DFT results

Crystal  Space group  System  Functional  Remark  Result
V2AlC  P63/mmc  In on Al's site  RPBE on r2SCAN geometries  not checked against measurements  solution energy of In relative to bulk In and bulk Al 0.93 eV
cubic zirconium nitride  No. 225  point defect Fe(Zr), rich limits from the elemental reference phases or the onset of spontaneous vacancy formation, neglecting secondary compound phases  RPBE on r2SCAN geometries  not checked against measurements  heat of solution of bulk iron at the Zr-rich limit 3.07 eV; heat of solution of bulk iron at the N-rich limit 1.10 eV
an extra Rh atom in amorphous Ge2As3Se5  -  charge +3, Fermi level at mid-gap, mean over cells' lowest sites  r²SCAN  not checked against measurements; a learned potential made the glass; the guest binds to a flaw of the glass in some cells; the glass settled further in some cells  solution energy relative to bulk Rh 1.42 eV; solution energy relative to a free Rh atom -3.98 eV
an extra Hf atom in amorphous Ta4N  -  relaxed from the largest voids, mean over sites  r²SCAN  not checked against measurements; a learned potential made the glass  solution energy relative to bulk Hf 0.03 eV
cubic platinum dialuminide  No. 225  point defect K(Al)  optB86b-vdW on r2SCAN geometries  not checked against measurements  solution energy of K relative to bulk K and bulk Al 3.52 eV
hexagonal niobium disilicide  No. 180  point defect Cu(Nb), rich limits from the elemental reference phases or the onset of spontaneous vacancy formation, neglecting secondary compound phases  r²SCAN  not checked against measurements  heat of solution of bulk copper at the Nb-rich limit 3.59 eV; heat of solution of bulk copper at the Si-rich limit 1.98 eV
Ta5N6  P63/mcm  interstitial Co  RPBE on r2SCAN geometries  not checked against measurements  solution energy of Co relative to bulk Co 2.88 eV
cubic ruthenium aluminide  No. 221  point defect Cr(Ru)  r²SCAN  not checked against measurements  solution energy of Cr relative to bulk Cr and bulk Ru 0.64 eV
IrSi  Pnma  interstitial Fe  RPBE on r2SCAN geometries  not checked against measurements  solution energy of Fe relative to bulk Fe 1.15 eV
cubic tungsten mononitride  No. 221  bound C–vacancy pair, with the vacancy on the N site,, C adjacent to 4 W, counting the cost of creating the vacancy, diamond as C source, pure N as sink for the removed atom  r2SCAN+rVV10 on rescaled r2SCAN geometries  not checked against measurements  dissolution energy neglecting zero-point vibrations 2.29 eV
hexagonal titanium silicon carbide  No. 194  vanadium interstitial  optB86b-vdW on r2SCAN geometries  not checked against measurements  solution energy of V relative to bulk V 2.12 eV
tetragonal titanium trialuminide  No. 139  point defect K(Al), most favorable crystallographically distinct site, rich conditions limited only by the pure elements or spontaneous vacancies, no other intermetallics or compounds included  PBEsol on r2SCAN geometries  not checked against measurements  heat of solution of bulk potassium at the Ti-rich limit 4.12 eV; heat of solution of bulk potassium at the Al-rich limit 4.66 eV
cubic purple plague  No. 225  point defect Zn(Au), rich limits from the elemental reference phases or the onset of spontaneous vacancy formation, neglecting secondary compound phases  r²SCAN  not checked against measurements  heat of solution of bulk zinc at the Au-rich limit 1.43 eV; heat of solution of bulk zinc at the Al-rich limit -0.02 eV
orthorhombic dimolybdenum carbide  No. 60  point defect Pt(C)  optB86b-vdW on r2SCAN geometries  not checked against measurements  Pt impurity formation energy, referenced to bulk Pt and diamond 5.18 eV
a-GeSe2  -  one Ne atom, energetically preferred site in one glass model, centered 3.33 Å from the nearest atom of the unperturbed network, closest approach Ne–Se at 3.34 Å  PBE0-D3(BJ) on r2SCAN+rVV10 geometries  not checked against measurements; a learned potential made the glass  ΔE_sol (free gas → dissolved state, negative if exothermic) -0.06 eV
TaN  P-62m  interstitial Br, most stable site, Br takes a site of N and pushes that atom out, Br next to 5 Ta and 4 N, host N displaced off the lattice sites, Br taken from HBr with release of H2  r2SCAN+rVV10 on rescaled r2SCAN geometries  not checked against measurements; the small cell strains the interstitial, raising its energy  dissolution energy neglecting zero-point vibrations 9.46 eV; energy of solution corrected for zero-point vibrations using r2SCAN frequencies 9.49 eV